Computed values

NiAgCu2Al6 intermetallic in P3m1 by PET-OMat-S (machine-learned potential) => wavenumber of the lowest-lying optical phonon at the Brillouin zone centre (negative if imaginary) 70.38 cm⁻¹
H7 N1 S1 Si2 in Cc, +0.75% biaxial strain in the (001) plane by DFT (LDA) => calculated lowest direct bandgap 2.825 eV
Ga2SiO5 in Pnma by MACE-MPA-0 (machine-learned potential) => ΔH_f -2.3 eV atom⁻¹
La4AuAg2In intermetallic in R-3m by PET-MAD-S 1.6 (machine-learned potential) => bulk modulus K 56 GPa
C8H8I4 in P2_1/c by PET-MAD-S 1.6+D3(BJ) (machine-learned potential) => cell volume per atom 15 A^3/atom
Cd3 S2 Te1 in Cm by GW (G0W0 from PBEsol) => calculated energy gap 1.0 eV
Ba1 Hf1 O8 Sb2 in P-3m1 by MACE-MPA-0+D3(BJ) (machine-learned potential) => wavenumber of the lowest-lying optical phonon at the Brillouin zone centre (negative if imaginary) -83.86 cm⁻¹
Sc2V3Rh intermetallic in R-3m by DFT-r2SCAN => calculated energy gap 0.0 eV
Ni3Rh3Al2 intermetallic in Pmmm, on the lattice of Pt3Rh3Al2 by DFT-PBEsol => calculated energy gap 0.0 eV
ordered Ru3Al2Si0.5Ge0.5 in C2/m, -0.5% uniaxial strain along [100] by SevenNet-0 (machine-learned potential) => cell volume per atom 13 A^3/atom
4H-SiC in P63mc by TASK => hole eff. mass (directional harmonic avg.) 0.594 m0; vs measured: hole mass 1 m_e (4H, 300 K)
ordered Mg0.4Hg0.6Se in I-4m2, on the lattice of Mg2Hg3S5 by DFT-r2SCAN => median optical transition energy 5.184 eV
Se1 Te2 in R3m, +2.4% biaxial strain in the (0001) plane by rev-vdW-DF2 => energy relative to the unstrained structure 6.927 meV atom⁻¹, average in-plane stress (σ_xx + σ_yy)/2 (tensile > 0) 1.484 GPa
Ca4N2ClI in R-3m by PET-OMat-S+D3(BJ) (machine-learned potential) (remark: without LO-TO splitting) => highest phonon wavenumber at q = 0 (without LO–TO splitting) 489 cm⁻¹
CeFe2In3 intermetallic in P6/mmm by PET-OMat-S (machine-learned potential) => G_VRH 36.59 GPa, VRH-averaged elastic modulus E 93.73 GPa, single-crystal elastic constant C11 107.5 GPa, single-crystal elastic constant C12 44.60 GPa, single-crystal elastic constant C13 52.80 GPa, single-crystal elastic constant C33 131.0 GPa
O4 Se1 Te1 in P-1 by HSE06+D3(BJ) (remark: doubtful: it includes the strain energy of another functional's geometry) => ΔE vs. Pmmn order -34.18 meV atom⁻¹